Simulation summary

Mn2Ge3O8 (space group C2/m, monoclinic), at 300 K
functional: r2SCAN+U
a-axis lattice thermal conductivity of a single 100 nm grain: 5.3 W/m·K
κ_L along b in a single 100 nm grain: 7.3 W/m·K
lattice contribution to the thermal conductivity along c within one grain of size 100 nm: 8.1 W/m·K

magnesium zinc telluride MgZnTe2 (space group R3m, rhombohedral), at 300 K
functional: r2SCAN+rVV10
a-axis lattice thermal conductivity of a single 100 nm grain: 5.2 W/m·K
κ_L along b in a single 100 nm grain: 5.2 W/m·K
lattice contribution to the thermal conductivity along c within one grain of size 100 nm: 4.0 W/m·K

rubidium neodymium copper sulfide RbNd2CuS4 (space group Cmcm, orthorhombic), at 300 K
functional: DFT (r2SCAN)
a-axis lattice thermal conductivity of a single 100 nm grain: 2.4 W/m·K
κ_L along b in a single 100 nm grain: 1.1 W/m·K
lattice contribution to the thermal conductivity along c within one grain of size 100 nm: 1.3 W/m·K

GeP2Se6 (space group R3), at 600 K
functional: r2SCAN+rVV10
a-axis lattice thermal conductivity of a single 100 nm grain: 1.4 W/m·K
κ_L along b in a single 100 nm grain: 1.4 W/m·K
lattice contribution to the thermal conductivity along c within one grain of size 100 nm: 0.37 W/m·K

KCuHfS3 (space group Cmcm), at 300 K
functional: DFT (r2SCAN)
a-axis lattice thermal conductivity of a single 100 nm grain: 3.5 W/m·K
κ_L along b in a single 100 nm grain: 0.61 W/m·K
lattice contribution to the thermal conductivity along c within one grain of size 100 nm: 2.9 W/m·K

Cd5SeS4 (space group R3m, rhombohedral), at 300 K
functional: r2SCAN+rVV10
a-axis lattice thermal conductivity of a single 100 nm grain: 3.8 W/m·K
κ_L along b in a single 100 nm grain: 3.8 W/m·K
lattice contribution to the thermal conductivity along c within one grain of size 100 nm: 2.4 W/m·K

InAl(BO3)2 (space group R-3), at 600 K
functional: DFT (r2SCAN)
a-axis lattice thermal conductivity of a single 100 nm grain: 7.2 W/m·K
κ_L along b in a single 100 nm grain: 7.2 W/m·K
lattice contribution to the thermal conductivity along c within one grain of size 100 nm: 4.7 W/m·K

barium zinc sulfide Ba2ZnS3 (space group Pnma, orthorhombic), at 600 K
functional: r2SCAN+rVV10
a-axis lattice thermal conductivity of a single 100 nm grain: 0.76 W/m·K
κ_L along b in a single 100 nm grain: 1.2 W/m·K
lattice contribution to the thermal conductivity along c within one grain of size 100 nm: 0.75 W/m·K

RbLaF4 (space group Pnma), at 300 K
functional: DFT (r2SCAN)
a-axis lattice thermal conductivity of a single 100 nm grain: 1.6 W/m·K
κ_L along b in a single 100 nm grain: 2.4 W/m·K
lattice contribution to the thermal conductivity along c within one grain of size 100 nm: 1.1 W/m·K

potassium cadmium gold sulfide K2CdAu4S4 (space group Ibam, orthorhombic), at 300 K
functional: DFT (r2SCAN)
a-axis lattice thermal conductivity of a single 100 nm grain: 0.46 W/m·K
κ_L along b in a single 100 nm grain: 0.42 W/m·K
lattice contribution to the thermal conductivity along c within one grain of size 100 nm: 0.28 W/m·K

Ce3NaGeS7 (space group P6_3, hexagonal), at 300 K
functional: DFT (r2SCAN)
a-axis lattice thermal conductivity of a single 100 nm grain: 1.1 W/m·K
κ_L along b in a single 100 nm grain: 1.1 W/m·K
lattice contribution to the thermal conductivity along c within one grain of size 100 nm: 1.7 W/m·K

MnCu3Se2S2 (space group Cmm2, orthorhombic), at 300 K
functional: DFT (r2SCAN)
a-axis lattice thermal conductivity of a single 100 nm grain: 2.5 W/m·K
κ_L along b in a single 100 nm grain: 2.5 W/m·K
lattice contribution to the thermal conductivity along c within one grain of size 100 nm: 2.5 W/m·K